DFT results

1. Ta5ZrC3Ge3 [#156]: DFT (PBEsol) density of states within about 0.4 eV of the Fermi level 0.592 states/eV per atom
2. Y5O7 [#12], uniaxial strain ε = +4.5% along [010]: DFT-LDA density of states within about 0.4 eV of the Fermi level 0.173 states/eV per atom
3. LiGe6 [#63]: HSE06 hybrid DFT density of states within about 0.4 eV of the Fermi level 0.264 states/eV per atom
4. Cu4Zr3Sc [#139], I4/mmm ordered phase, 42% dissimilar pairs: DFT (PBEsol) density of states within about 0.4 eV of the Fermi level 1.098 states/eV per atom, energy relative to the P4/mmm order 6.301 meV/atom
5. TiMoTaC3 [C2/m]: HSE06 hybrid DFT density of states within about 0.4 eV of the Fermi level 0.291 states/eV per atom
6. PdPt5Te12 [#12]: rev-vdW-DF2 density of states within about 0.4 eV of the Fermi level 0.398 states/eV per atom
7. Ga3Ir3NbTa2 [#38], Amm2 ordered phase, 67% dissimilar pairs: OFR2 density of states within about 0.4 eV of the Fermi level 0.371 states/eV per atom
8. MoHfSi [#62]: DFT (PBEsol) density of states within about 0.4 eV of the Fermi level 0.451 states/eV per atom
9. Hf7TaN4 [#156], +0.8% (0001) biaxial strain: mBEEF density of states within about 0.4 eV of the Fermi level 0.540 states/eV per atom
10. In3AlRh2Cu2Fe4Hf4 [#42]: DFT (PBEsol) (remark: not the ground state) density of states within about 0.4 eV of the Fermi level 0.662 states/eV per atom, spin polarisation near the Fermi level -12.58 %, largest spin moment on one atom 1.089 μB
11. MnH2 [#139]: DFT (PBEsol) (remark: not the ground state) density of states within about 0.4 eV of the Fermi level 0.702 states/eV per atom
12. Al5PtRu5Nb [#119]: HSE06 hybrid DFT density of states within about 0.4 eV of the Fermi level 0.252 states/eV per atom, shear modulus (Hill average) 131.7 GPa, Young's modulus (Hill average) 332.9 GPa, elastic constant C11 409.2 GPa, elastic constant C12 151.5 GPa, elastic constant C13 141.5 GPa